Computed values

HISS gives the (001) surface plane of Rh$_{2}$Ru in I4/mmm (11.3 Å film) a work function Φ of 4.79 eV.
r2SCAN predicts that P substituting for Se (site 7 of 8) in Mg3Cd2Zn3Se8 in Pm (1 in 16) (remark: doubtful: the moment doesn't fit the electron count, so bands are partly filled on this k-mesh) has a net spin magnetic moment per cell of 0.779 μ_B and a largest atomic spin magnetic moment of 0.351 μ_B.
HSE06 gives the (110) surface of MnAl in Pm-3m (10.3 Å film) (remark: doubtful: it includes the strain energy of another functional's geometry) a surface energy σ of 1.13 J/m².
r2SCAN gives a neutral zirconium vacancy defect (v$_\text{Zr}$) in AuCo$_{2}$Zr$_{2}$ in P4/mbm (30-atom cell, from the pure elements) (remark: doubtful: the cells may be in different spin or electronic states, so their differences needn't come from the stated change) a defect formation energy of 2.18 eV.
r2SCAN predicts that vanadium-site iron (Fe$_\text{V}$) in V$_{2}$MgP$_{2}$O$_{10}$ in C2/m (1 in 6) has a net spin magnetic moment per cell of 9 μ_B and a largest atomic spin magnetic moment of 3.289 μ_B.
HSE06 gives the (11-20) surface plane of MoZrTi$_{2}$C$_{4}$ in R3m (6.2 Å film) a calculated bandgap energy of 0.00 eV.
r2SCAN+rVV10 predicts that the (010) surface plane of CoHfSi in Pnma (3.8 Å film) has an electronic density of states near the Fermi level (within about 0.2 eV) of 0.929 states/eV per atom.
HISS predicts that Rh$_{3}$Hf$_{2}$Y in P4/mmm has an electronic density of states near the Fermi level (within about 0.2 eV) of 0.429 states/eV per atom.
LDA predicts that a neutral selenium vacancy defect (v$_\text{Se}$) (site 3 of 4) in Ti$_{5}$NaSe$_{8}$ in C2/m (28-atom cell) has an electronic density of states near the Fermi level (within about 0.4 eV) of 0.849 states/eV per atom.
MS0 predicts that the (010) surface plane of PtZr$_{2}$Ge in P2$_{1}$/m (5.9 Å film) has an electronic density of states near the Fermi level (within about 0.2 eV) of 0.830 states/eV per atom.
PBEsol gives a (10-10) film of CrTaGe (about 12 Å thick (on the ordered crystal's own axes), with Nb for the outermost Ta) an electronic density of states near the Fermi level (within about 0.2 eV) of 0.617 states/eV per atom, a spin polarization near the Fermi level of -15.98 % and a largest atomic spin magnetic moment of 2.088 μ_B.
r2SCAN gives aluminum-site cadmium (Cd$_\text{Al}$) (site 3 of 3) in Al$_{5}$In$_{2}$Sb$_{7}$ in I-4m2 (1 in 10) a cell parameter a of 4.441 Å, a lattice constant c of 44.43 Å, an average nearest-neighbor distance at the 4-coordinate dopant site of 2.795 Å and a relative change in volume per atom of 0.978 %.
vdW-DF2 predicts that the (10-10) surface plane of InCuSc in P-62m (12.7 Å film) has an electronic density of states near the Fermi level (within about 0.2 eV) of 0.705 states/eV per atom.
PBEsol gives platinum-site cobalt (Co$_\text{Pt}$) (next to 8 Fe, 2 Ni and 2 Pt) in NiPt$_{3}$Fe$_{4}$ in C2/m (16.7% Co) an electronic density of states near the Fermi level (within about 0.4 eV) of 0.912 states/eV per atom, a spin polarization near the Fermi level of -24.55 %, a net spin magnetic moment per cell of 26.23 μ_B and a largest atomic spin magnetic moment of 2.832 μ_B.
r2SCAN+SOC predicts that Bi$_{8}$Pd$_{3}$Pt in R-3 (remark: doubtful: it includes the strain energy of another functional's geometry) has a ΔH$_{f}$ of -0.16 eV atom⁻¹.
EAM (force field) predicts that Al$_{5}$Co$_{2}$Ta in I4/mmm (remark: doubtful: it relaxed to a cell whose proportions differ from the given one's by over 8%) has a bulk elastic modulus of 122 GPa.
HSE06 predicts that tin-site bismuth (Bi$_\text{Sn}$) in SnCaSr$_{2}$Te$_{4}$ in P2/m (1 in 4) has a calculated largest eigenvalue gap in the neighborhood of the Fermi level of 1.843 eV and a calculated energy gap between occupied and unoccupied states of 0.000 eV.
PET-OMat-S (machine-learned potential) predicts that TiSiNbGe$_{3}$ in C2 has a shear modulus (VRH average) of 89.69 GPa, a polycrystalline Young's modulus (Hill) of 218.7 GPa, a Poisson's ratio (Hill) of 0.219, a longitudinal sound velocity v$_{l}$ (polycrystalline) of 6.085 km/s, a polycrystalline transverse sound velocity of 3.650 km/s and a Debye temperature derived from elastic moduli of 478.1 K.
PET-OMAD-S (machine-learned potential) predicts that a neutral Au vacancy in Ni5AuSn2 in Ama2 (48-atom cell, from the pure elements) has a defect formation energy of 0.29 eV.
BEEF-vdW predicts that Sn substituting for In in InPO4 in I41/amd (1 in 6) (remark: doubtful: it includes the strain energy of another functional's geometry) has a substitutional energy of 1.32 eV.
HSE06 gives the (101) surface of SrNi4In2 in I4/mcm (13.8 Å film) a work function Φ of 3.39 eV.
LDA gives TiSnAg$_{2}$S$_{4}$ in Pmn2$_{1}$ (remark: doubtful) a m$_{e}$* of 1.07 m₀.
r2SCAN gives the (110) surface plane of VTiO$_{4}$ in C222$_{1}$ (9.2 Å film) an average nearest-neighbour interatomic distance of 1.780 Å, a slab thickness between the outermost nuclei of 8.787 Å and a shortest interatomic distance of 1.685 Å.
vdW-DF3-opt2 gives the (001) surface plane of Sr$_{2}$SiF$_{8}$ in C2/m (8.7 Å film) an ionization potential (IP) of 6.59 eV.